{"compound": "Sn3O4", "space_group": "P21/c", "method": "DFT-LDA", "minimum optical phonon frequency ω_min at the Γ point (imaginary modes negative) [cm-1]": 79.85}
{"compound": "SOBr₂", "space_group": "No. 11", "method": "HSE06+D3(BJ)", "minimum optical phonon frequency ω_min at the Γ point (imaginary modes negative) [cm-1]": 29.50}
{"compound": "Pd2InF8", "space_group": "C2/m", "system": "-1% uniaxial strain along [010]", "method": "DFT (PBEsol)", "minimum optical phonon frequency ω_min at the Γ point (imaginary modes negative) [cm-1]": 55.85}
{"compound": "Sc₂PBi", "space_group": "No. 194", "method": "r2SCAN meta-GGA", "minimum optical phonon frequency ω_min at the Γ point (imaginary modes negative) [cm-1]": 58.59}
{"compound": "CuPN₂", "space_group": "No. 122", "method": "DFT-LDA", "minimum optical phonon frequency ω_min at the Γ point (imaginary modes negative) [cm-1]": 127.0, "average high-frequency dielectric constant": 6.678, "zero-frequency electronic refractive index (directional average)": 2.584, "double refraction (ne − no)": -0.034}
{"compound": "CdNaP", "space_group": "No. 194", "method": "GAM", "minimum optical phonon frequency ω_min at the Γ point (imaginary modes negative) [cm-1]": 36.93}
{"compound": "Ta3Ru", "space_group": "Immm", "method": "PET-OMat-S (machine-learned potential)", "minimum optical phonon frequency ω_min at the Γ point (imaginary modes negative) [cm-1]": 123.4}
{"compound": "InHBrI", "space_group": "R3m", "method": "HSE06+D3(BJ)", "remark": "doubtful: it relaxed to a cell whose proportions differ from the given one's by over 8%", "minimum optical phonon frequency ω_min at the Γ point (imaginary modes negative) [cm-1]": 33.86}
{"compound": "Rh₄YMg", "space_group": "No. 216", "method": "DFT (PBEsol)", "minimum optical phonon frequency ω_min at the Γ point (imaginary modes negative) [cm-1]": 59.88, "total EPC strength λ": 0.516, "electronic mean free path at T = 300 K [nm]": 3.942}
{"compound": "ZnMg₅S₂Te₄", "space_group": "No. 156", "system": "biaxially strained by +2.4% in the (0001) plane, cell otherwise fixed", "method": "r2SCAN meta-GGA", "minimum optical phonon frequency ω_min at the Γ point (imaginary modes negative) [cm-1]": 26.25}
{"compound": "MnP-type PdSi", "space_group": "Pnma", "method": "HSE06 hybrid DFT", "minimum optical phonon frequency ω_min at the Γ point (imaginary modes negative) [cm-1]": 91.99}
{"compound": "Ga₂ZnPdLa", "space_group": "No. 119", "method": "DFT (PBEsol)", "minimum optical phonon frequency ω_min at the Γ point (imaginary modes negative) [cm-1]": 29.10}
{"compound": "Cu₂RhTa", "space_group": "No. 119", "method": "MACE-MPA-0 (machine-learned potential)", "minimum optical phonon frequency ω_min at the Γ point (imaginary modes negative) [cm-1]": 120.5}
{"compound": "PbO2", "space_group": "I41/amd", "system": "+3% biaxial strain in the (100) plane, other dimensions held", "method": "DFT (PBEsol)", "minimum optical phonon frequency ω_min at the Γ point (imaginary modes negative) [cm-1]": 77.66}
{"compound": "InZrHf₂C", "space_group": "No. 123", "method": "r2SCAN meta-GGA", "minimum optical phonon frequency ω_min at the Γ point (imaginary modes negative) [cm-1]": 120.0}
{"compound": "alpha-SnS", "system": "ε = -2.25% along [010], all other strain components zero", "method": "HSE06 hybrid DFT", "minimum optical phonon frequency ω_min at the Γ point (imaginary modes negative) [cm-1]": 38.29}
{"compound": "ZnSrO₂", "space_group": "No. 166", "system": "pressurized to 3 GPa", "method": "PBEsol+D3(BJ)+U", "minimum optical phonon frequency ω_min at the Γ point (imaginary modes negative) [cm-1]": 112.8}
{"compound": "In₃Ca", "space_group": "No. 225", "method": "DFT-LDA", "minimum optical phonon frequency ω_min at the Γ point (imaginary modes negative) [cm-1]": 89.60}
{"compound": "TaWRu4Rh2", "space_group": "C2/m", "method": "PET-MAD-S 1.6 (machine-learned potential)", "minimum optical phonon frequency ω_min at the Γ point (imaginary modes negative) [cm-1]": 62.12}
{"compound": "o-HfO₂", "space_group": "No. 29", "method": "PBEsol0", "minimum optical phonon frequency ω_min at the Γ point (imaginary modes negative) [cm-1]": 127.2}
{"compound": "NiNa₂Br₅", "space_group": "No. 107", "method": "DFT (PBEsol)", "minimum optical phonon frequency ω_min at the Γ point (imaginary modes negative) [cm-1]": -37.78}
{"compound": "AlNi₄ZnP", "space_group": "No. 123", "method": "SevenNet-0 (machine-learned potential)", "minimum optical phonon frequency ω_min at the Γ point (imaginary modes negative) [cm-1]": 82.57}
{"compound": "Ca2Y2AgAuTe6", "space_group": "Amm2", "system": "-1% biaxial strain in the (001) plane", "method": "DFT (PBEsol)", "minimum optical phonon frequency ω_min at the Γ point (imaginary modes negative) [cm-1]": 21.83}
{"compound": "AlCoIrHf", "space_group": "No. 216", "method": "HSE06 hybrid DFT", "minimum optical phonon frequency ω_min at the Γ point (imaginary modes negative) [cm-1]": 163.5}
{"compound": "Cd₃Hg₂S₃Te₂", "space_group": "No. 160", "method": "PET-OMat-S (machine-learned potential)", "minimum optical phonon frequency ω_min at the Γ point (imaginary modes negative) [cm-1]": 13.15}
{"compound": "Ga₃CuP₂Te₂", "space_group": "No. 115", "method": "WC", "minimum optical phonon frequency ω_min at the Γ point (imaginary modes negative) [cm-1]": 33.33}
{"compound": "AlInMn₄", "space_group": "No. 65", "method": "PET-OMat-S (machine-learned potential)", "minimum optical phonon frequency ω_min at the Γ point (imaginary modes negative) [cm-1]": 148.2}
{"compound": "ZnCuNiMg", "space_group": "No. 216", "system": "pressurized to 10 GPa", "method": "DFT (PBEsol)", "minimum optical phonon frequency ω_min at the Γ point (imaginary modes negative) [cm-1]": 167.9}
{"compound": "ZnI₂", "space_group": "No. 164", "method": "DFT-LDA", "minimum optical phonon frequency ω_min at the Γ point (imaginary modes negative) [cm-1]": 57.90}
{"compound": "Sn₂Cd₂HgTe₅", "space_group": "No. 44", "method": "PET-OMAD-S (machine-learned potential)", "minimum optical phonon frequency ω_min at the Γ point (imaginary modes negative) [cm-1]": 26.74}
{"compound": "CuSi2P3", "space_group": "Imm2", "system": "-2% biaxial strain in the (100) plane", "method": "r2SCAN meta-GGA", "minimum optical phonon frequency ω_min at the Γ point (imaginary modes negative) [cm-1]": 88.94, "κl,avg (300 K) [W m⁻¹ K⁻¹]": 35.13, "average lattice thermal conductivity of the isotopically pure crystal at 300 K [W m⁻¹ K⁻¹]": 35.77}
{"compound": "MoTi₂", "space_group": "No. 63", "method": "EAM (force field)", "remark": "doubtful: it relaxed to a cell whose proportions differ from the given one's by over 8%", "minimum optical phonon frequency ω_min at the Γ point (imaginary modes negative) [cm-1]": 69.68}